Simulation summary

[DFT-HSE06] BaSr3CaO5 (Cm) (remark: doubtful: the cell and its end members may not have kept one structure): energy of mixing from Sr4CaO5 and Ba4CaO5 in the I4/m structure = 18.10 meV/atom
[DFT-PBEsol] Ba2Sr2CaO5 (Cm) (remark: doubtful: the cell and its end members may not have kept one structure): energy of mixing from Sr4CaO5 and Ba4CaO5 in the I4/m structure = 20.81 meV/atom